Calculated properties

At the GGA-PBEsol level, MgCdSi (magnesium cadmium silicide) (space group No. 119) shows a mean density of states in a window of roughly ±0.2 eV centred on E<sub>F</sub> of 0.473 states/eV per atom and a Fermi-surface average of v<sub>F</sub> of 7.176 10⁵ m/s. According to GGA-PBE, AsBaNi<sub>2</sub>P (space group No. 99) has a mean density of states in a window of roughly ±0.2 eV centred on E<sub>F</sub> of 0.788 states/eV per atom, a spin polarization near E<sub>F</sub> of -44.55 % and a maximum local spin moment of 0.218 μ_B.